crystal & theory & remark & valence offset (film less substrate) [eV] & conduction offset (film less substrate) [eV] \\
\hline
AgBr(111) deposited on GaAs(111)B, coincidence cell 3 & r²SCAN+rVV10 with HSE06 band edges & - & -1.06 & -0.423 \\
LuNbO4(110) deposited on CaTe(100) & r²SCAN+rVV10 with HSE06 band edges & - & -3.13 & 0.0500 \\
I4/mmm Nd2O2Te(103) on Pm-3m BaSnO3(110) & r²SCAN+rVV10 with HSE06 band edges & 4f levels left out & 2.65 & 2.24 \\
CdP2(100) deposited on Cs2TeCl6(100) & r²SCAN+rVV10 with HSE06 band edges & - & 1.90 & 0.828 \\
Pm-3m KHgF3(110) on I-42d CuGaSe2(110) & r²SCAN+rVV10 with HSE06 band edges & - & -1.49 & -0.688 \\
SiGe(110) deposited on Rb2ZnCl4(001) & r²SCAN+rVV10 with HSE06 band edges & - & 4.40 & -0.557 \\
MgSiAs2(001) deposited on Ba4As2O(001) & r²SCAN+rVV10 with HSE06 band edges & - & -1.08 & -0.458 \\
Fm-3m NaCl(110) on I4/mmm Dy2O2Te(103) & r²SCAN+rVV10 with HSE06 band edges & 4f levels left out & -4.43 & 0.583 \\
HgCdTe2(100) [zincblende (110)] deposited on SiGe(110) & r²SCAN+rVV10 with HSE06 band edges & - & -0.636 & -1.21 \\
LaSeF(10-10) deposited on SnO(001) & r²SCAN+rVV10 with HSE06 band edges & - & -1.04 & 1.16 \\
P4/nmm Bi2OS2(001) on F-43m GaSb(100) & r²SCAN+rVV10 with HSE06 band edges & - & -1.53 & -1.21 \\
MgO(100) deposited on SrAgP(10-14), coincidence cell 2 & r²SCAN+rVV10 with HSE06 band edges & - & -4.06 & 1.69 \\
AlGaAs2(100) [zincblende (110)] deposited on SrCuAs(10-10) & r²SCAN+rVV10 with HSE06 band edges & - & -1.13 & 0.0923 \\
Bi2GeO5(100) deposited on Si(100) & r²SCAN+rVV10 with HSE06 band edges & - & -1.77 & 0.647 \\
BaTi2O5(10-1) deposited on KYS2(10-14) & r²SCAN+rVV10 with HSE06 band edges & - & -0.804 & -0.486 \\
ThCl4(001) deposited on Si(100) & r²SCAN+rVV10 with HSE06 band edges & - & -3.37 & 0.596 \\
SrZn2As2(10-11) deposited on BaSnO3(100) & r²SCAN+rVV10 with HSE06 band edges & - & 3.09 & 1.59 \\
Hg2GeSe4(001) deposited on GaAs(100) & r²SCAN+rVV10 with HSE06 band edges & - & -1.49 & -1.67 \\
Cu2HgGeS4(103) deposited on CuGaSe2(103) & r²SCAN+rVV10 with HSE06 band edges & - & -0.178 & -0.458 \\
NaBiO3(0001) deposited on MgI2(0001) & r²SCAN+rVV10 with HSE06 band edges & - & -0.290 & -1.79 \\
P-3m1 Cs2PtC2(10-10) on Fd-3m Si(100) & r²SCAN+rVV10 with HSE06 band edges & - & -0.350 & 0.0491 \\
RbAlF4(001) deposited on TaON(100) & r²SCAN+rVV10 with HSE06 band edges & - & 0.599 & 7.18 \\
R-3c AlF3(10-11) on P63/mmc WSe2(0001) & r²SCAN+rVV10 with HSE06 band edges & - & -8.76 & 0.569 \\
KH(100) deposited on Ba3Nb2O8(01-12) & r²SCAN+rVV10 with HSE06 band edges & - & 2.21 & 0.524 \\